DFT results

Calculations on Ce<sub>2</sub>HfO<sub>6</sub> (cerium hafnium oxide) (space group #71) ([100] axis strained uniaxially by +1%) with PBEsol yield a longest distance from O to its first shell of neighbours of 2.821 Å and a mean transverse strain of -0.329 %. With LDA, we obtain for layered Li<sub>2</sub>MnO<sub>3</sub> (space group #12) ((001) plane strained biaxially by -1.5%) a longest distance from O to its first shell of neighbours of 2.079 Å and a strain normal to the (001) plane of 0.706 %. With PBE, we obtain for CuWO4 (space group P-1) a longest distance from O to its first shell of neighbours of 2.037 Å. Calculations on O<sub>3</sub>SiZn (space group #72) ((001) plane strained biaxially by +3%) with PBEsol yield a longest distance from O to its first shell of neighbours of 1.648 Å and a strain normal to the (001) plane of -2.366 %. Calculations on TiRu3O8 (space group Immm) (+1.6% biaxial strain in the (001) plane) with r2SCAN yield a longest distance from O to its first shell of neighbours of 2.040 Å and a strain normal to the (001) plane of -0.803 %. With r2SCAN, we obtain for monoclinic LaO<sub>4</sub>Ta ([010] axis strained uniaxially by -0.5%) a longest distance from O to its first shell of neighbours of 2.042 Å and a mean transverse strain of 0.192 %. Calculations on MgZn<sub>3</sub>O<sub>4</sub> (magnesium zinc oxide) (space group #38) ([010] axis strained uniaxially by -1.6%) with r2SCAN yield a longest distance from O to its first shell of neighbours of 1.983 Å and a mean transverse strain of 0.591 %. With PBEsol, we obtain for GeO<sub>6</sub>Si<sub>2</sub> (space group #21) ((100) plane strained biaxially by -1%) a longest distance from O to its first shell of neighbours of 1.727 Å and a strain normal to the (100) plane of 0.992 %. With PBEsol, we obtain for BaSrRu<sub>2</sub>O<sub>6</sub> (barium strontium ruthenium oxide) (space group #44) a longest distance from O to its first shell of neighbours of 1.992 Å. With PBE, we obtain for AlTaO<sub>4</sub> (aluminum tantalum oxide) (space group #36) ([001] axis strained uniaxially by -3%) a longest distance from O to its first shell of neighbours of 2.014 Å and a mean transverse strain of 0.649 %. With PBEsol, we obtain for lanarkite-type MoO<sub>5</sub>Pb<sub>2</sub> ([100] axis strained uniaxially by +3%) a longest distance from O to its first shell of neighbours of 2.304 Å and a mean transverse strain of -0.837 %. Calculations on MgZnO<sub>2</sub> (magnesium zinc oxide) (space group #8) ((001) plane strained biaxially by -1%) with PBEsol yield a longest distance from O to its first shell of neighbours of 1.987 Å and a strain normal to the (001) plane of 1.062 %. With PBE, we obtain for sinoite (N<sub>2</sub>OSi<sub>2</sub>) ([001] axis strained uniaxially by +0.5%) a longest distance from O to its first shell of neighbours of 1.639 Å and a mean transverse strain of -0.060 %. With PBEsol, we obtain for O<sub>2</sub>Si (space group #5) ([010] axis strained uniaxially by -3%) a longest distance from O to its first shell of neighbours of 1.639 Å and a mean transverse strain of 0.911 %. Calculations on WMoO6 (space group P21) (+1% uniaxial strain along [100]) with PBEsol yield a longest distance from O to its first shell of neighbours of 2.031 Å and a mean transverse strain of -0.400 %. With PBEsol, we obtain for In3Ag5O4 (space group C2/m) (at 12 GPa) a longest distance from O to its first shell of neighbours of 2.111 Å and a change in volume of -12.60 %.